{"formula": "B2 ScMg", "case": "(110) surface plane, 10.1 Å thin film", "xc": "r2SCAN", "mean distance to the closest neighbouring atom [Å]": 3.099, "geometric slab thickness excluding atomic radii [Å]": 8.106, "separation of the closest pair of atoms [Å]": 3.071}